{"compound": "monoclinic FrAgF5", "space_group": "C2/m", "method": "DFT (PBEsol)", "E_f [eV/atom]": -1.5}
{"compound": "rhombohedral ZnSb2Se", "space_group": "R3m", "method": "PET-OMAD-S+D3(BJ) (machine-learned potential)", "E_f [eV/atom]": -0.1}
{"compound": "cubic LiAg", "space_group": "Fd-3m", "method": "DFT-LDA", "E_f [eV/atom]": -0.2}
{"compound": "Co2Ni4Pt3", "space_group": "C2/m", "method": "SOGGA11", "E_f [eV/atom]": -0.1}